[LAK on r²SCAN geometries] amorphous InGaZnO4 of low density (5.53 g/cm³), Zn atom (neighbours O at 1.94, 1.95, 2.02 and 2.06 Å; nearest metal Ga at 3.03 Å; 3.72 Å from the defect) at an O vacancy holding one H (charge 0; as H on metal; the missing O was bonded to 4 In; nearest metals In at 2.2 Å, In at 2.3 Å, In at 2.6 Å, In at 2.7 Å and Ga at 3.6 Å) (remark: not checked against measurements; a learned potential made the glass; the isotropic part lacks core polarization; this form is never the stable one in HSE06): isotropic ⁶⁷Zn hyperfine coupling = 12.0 MHz, principal ⁶⁷Zn hyperfine value (smallest in size) = 11.1 MHz, principal ⁶⁷Zn hyperfine value (middle in size) = 11.3 MHz, principal ⁶⁷Zn hyperfine value (largest in size) = 13.7 MHz